Computed values

Q: What does rev-vdW-DF2 give for subsurface S_i in CoSi2(111) (Si termination) (2.0 × 10¹⁴ S atoms/cm², most stable position in the 2.58–5.16 Å depth range) (remark: this method missed its lab check on pure metals; the thin clean slab is slightly more stable with its upper planes slid; metastable, as a structure with a displaced host atom lies over 1 eV lower)?
A: The absorption energy (S referenced to gas-phase H2S − H2, negative = exothermic) is 3.02 eV and the energy difference ΔE with respect to S at the surface adsorption site is 4.16 eV.